First-principles data

r2SCAN+rVV10 gives substitutional bismuth on the antimony site (Bi_Sb) in stibnite Sb2S3 (space group Pnma) (on the 4c site with 6 S neighbours at a mean 2.84 Å) a shortest Bi–S separation, defect charge +2 of 2.66 angstrom, a displacement of Bi from the lattice site in charge state +2 of 0.51 angstrom, a shortest Bi–S separation, defect charge -2 of 2.66 angstrom and a displacement of Bi from the lattice site in charge state -2 of 0.24 angstrom.
DD-RSH-CAM predicts that substitutional bismuth on the zinc site (Bi_Zn) in sphalerite (ZnS) has a shortest Bi–S separation, defect charge +1 of 2.58 angstrom, a displacement of Bi from the lattice site in charge state +1 of 0.15 angstrom, a shortest Bi–S separation, defect charge 0 of 2.62 angstrom, a displacement of Bi from the lattice site in charge state 0 of 0.76 angstrom, a shortest Bi–S separation, defect charge -1 of 2.65 angstrom and a displacement of Bi from the lattice site in charge state -1 of 0.94 angstrom.